Computed values

| formula | space group | system | functional | remark | result |
|---|---|---|---|---|---|
| cleavage of fluorine from surface-bound SiF<sub>2</sub>I, with SiFI and F both staying adsorbed, on TaSi<sub>2</sub>(10-12) terminated by silicon | - | - | harmonic transition-state theory on optB88-vdW//rev-vdW-DF2 | the same calculation in rev-vdW-DF2 missed its lab check on barriers | log10 k<sub>fwd</sub> (s⁻¹) at 200 °C 6.4; log10 k<sub>fwd</sub> (s⁻¹) at 300 °C 7.5; log10 k<sub>fwd</sub> (s⁻¹) at 400 °C 8.3; log10 of the reverse reaction rate per site in s⁻¹ at unit coverages and 300 °C 11.7 |
| 4H-SiC (P63mc) with a substitutional Al concentration of 1.0×10²¹/cm³ (2.08% of C lattice sites) | - | ordered neutral h-site dopants, 4 Si neighbors, undoped-host lattice (r2SCAN), site sym. 3m, w/o SOC | r2SCAN | not checked against measurements; another form is close in energy, and other methods may prefer it; the valence band edge is ill-defined | calculated mean energy of the second-lowest minority-spin impurity band in the gap (above the valence band edge) 1.25 eV; calculated bottom of the second-lowest minority-spin impurity band in the gap (above the valence band edge) 1.16 eV; calculated top of the second-lowest minority-spin impurity band in the gap (above the valence band edge) 1.33 eV; filling of the second-lowest minority-spin impurity band in the gap 50 %; share on Al of the second-lowest minority-spin impurity band in the gap 20 %; contribution from atoms neighbouring the Al impurity to the second-lowest-lying minority-spin defect band in the gap 31 % |
| zinc-blende GaP | F-43m | interstitial P, charge -1, atom: Ga with 4 P at 2.25 to 2.38 Å, 2.2 Å from the defect | r²SCAN ΔSCF | such values missed their lab check, which had only other elements | Ga 2p binding energy shift with respect to the pristine bulk -0.65 eV; initial-state contribution to the Ga 2p core-level shift relative to the perfect crystal -0.53 eV; ΔE<sub>B</sub>(Ga 2p) due to final-state effects (vs. the pristine host) -0.12 eV |
| ruthenium monoaluminide | Pm-3m, #221 | (2 2 -1) facet, unreconstructed, vicinal to (110), second most stable step-edge termination (PBEsol, mid-range chemical potentials), lowest-coordinated atom 7-fold Ru, deficit of 0.5 Al atoms per period relative to bulk plus terraces | r²SCAN+rVV10 on rescaled PBEsol geometries | not checked against measurements; run without spin, though a magnetic state lies lower | WF 4.8 eV |
| RhI<sub>2</sub>(ads) → RhI(ads) + I(ads) on Si-terminated RhSi(011) (MnP type, axes b < a < c) | - | - | r²SCAN+rVV10//rev-vdW-DF2 | the same calculation in rev-vdW-DF2 missed its lab check | barrier height from the adsorbed reactant to the transition state 0.39 eV |
| Langmuir–Hinshelwood step acac(a) + N<sub>2</sub>H<sub>4</sub>(a) → Hacac(a) + NH<sub>2</sub>NH(a) over Ru(10-11) | - | Hacac: acetylacetone (enol), acac: acetylacetonate | RPBE//rev-vdW-DF2 | not checked against measurements | surface reaction energy ΔE, each adsorbate in its own cell 0.01 eV |
| gas-phase reaction B(NEt2)3 → B(NEt2)2 + NEt2 | - | - | a collision-limit estimate on ωB97M(2)//PBE0-D3(BJ) | not checked against measurements | log10 of the upper limit to the high-pressure-limit rate constant (s⁻¹) at 200 °C -28.3; log10 of the upper limit to the high-pressure-limit rate constant (s⁻¹) at 300 °C -19.5; log10 of the upper limit to the high-pressure-limit rate constant (s⁻¹) at 400 °C -13.3 |
| the first transition state in the aqueous oxidation of the Si-H bond of Si(SiH3)F2-H (a cluster model of silicon) by H2O2 | - | 3 further explicit waters, etchant at 1 mol/L, multistep oxidation; at this point: Si-O forms and H transfer | ωB97M-V/SMD//B3LYP-D4 | - | Wiberg bond order between the central Si and the leaving H 0.87; charge of the central Si in Knizia's intrinsic atomic orbital scheme 1.31 e; net atomic charge of the leaving H from IAO population analysis -0.21 e; Wiberg bond index of the forming Si–O bond 0.39 |
| amorphous In-Ga-Zn oxide (In:Ga:Zn = 1:2:1) | - | Ga atom (bonded to 4 O; to 5 O without the defect; 2.13 Å from the defect) at an O vacancy holding one H (charge +1; as H on metal; the missing O was bonded to 1 In, 2 Ga and 1 Zn; nearest metals Ga at 1.8 Å, Ga at 2.1 Å, In at 2.2 Å, Zn at 2.4 Å and Zn at 3.6 Å) | r2SCAN | not checked against measurements; a learned potential made the glass; without the cell's charged background, about 0.2 eV higher per unit of positive charge; with the core hole its sign may differ | initial-state contribution to the Ga 1s binding energy shift from the average over Ga atoms in the defect-free film 0.21 eV; Ga 1s binding energy shift in the initial-state approximation, relative to the same atom without the defect 0.30 eV |
| H + Rb system (two neutral atoms in free space) | - | putative electronic ground state | scalar-relativistic r²SCAN | - | ε<sub>HOMO</sub>(R = 1.2 Å) -2.74 eV; ε<sub>HOMO</sub>(R = 1.3 Å) -2.87 eV; ε<sub>HOMO</sub>(R = 1.4 Å) -3.00 eV; ε<sub>HOMO</sub>(R = 1.5 Å) -3.12 eV; ε<sub>HOMO</sub>(R = 1.6 Å) -3.22 eV; ε<sub>HOMO</sub>(R = 1.8 Å) -3.34 eV |
| Sc+Nb co-substituted ZrO<sub>2</sub> with the tetragonal P42/nmc structure (cation-site fractions: 3.12% Sc, 3.12% Nb) | - | σ = 0, single SQS configuration, Zr<sub>30</sub>ScNbO<sub>64</sub> | HSE06 on r²SCAN+rVV10 geometries | the same calculation in r2SCAN+rVV10 missed its lab check | ΔE relative to the polar Pca2_1 phase 29.6 meV per formula unit |
| low-density a-InGaZnO<sub>4</sub> (ρ = 5.24 g/cm³) | - | O atom (neighbours Zn at 1.99 Å (which has 4 O), In at 2.14 Å (4 O), In at 2.16 Å (4 O), In at 2.38 Å (6 O); 2.74 Å from the defect) at an O vacancy (charge +1; the missing O was bonded to 2 In and 2 Zn; nearest metals In at 2.2 Å, Zn at 2.4 Å, In at 2.5 Å, Zn at 2.6 Å and Ga at 3.7 Å) | LAK on r²SCAN geometries | not checked against measurements; a learned potential made the glass; this form is never the stable one in HSE06 | A<sub>iso</sub>(¹⁷O) -63.3 MHz; ¹⁷O hyperfine coupling A<sub>xx</sub> (smallest-magnitude principal value) -54.9 MHz; intermediate-magnitude principal value of the ¹⁷O hyperfine tensor -55.2 MHz; ¹⁷O HFC tensor principal value of greatest magnitude -79.9 MHz |